Calculated properties

formula, system, functional, remark, "log10 r (r in s⁻¹ per free site), from the gas phase at 1 Torr and 300 °C", "log10 r (r in s⁻¹ per free site), from the gas phase at 1 Torr and 400 °C", "log10 r (r in s⁻¹ per free site), from the gas phase at 1 Torr and 500 °C", log10 of the rate coefficient in s⁻¹ for crossing the barrier out of the adsorbed state at 300 °C, log10 of the rate coefficient in s⁻¹ for crossing the barrier out of the adsorbed state at 400 °C, log10 of the rate coefficient in s⁻¹ for crossing the barrier out of the adsorbed state at 500 °C
H-covered Ge(001)-2×1, "reaction SnH4(g) + H* → SnH3* + H2(g) (exchange with a surface group; the two bonds swap partners) at a surface Ge atom, 2.56 nm² cell", transition-state theory on HSE06-D3(BJ)//r²SCAN+rVV10, not checked against measurements, -9.5, -7.6, -6.2, -2.9, -0.7, 1.0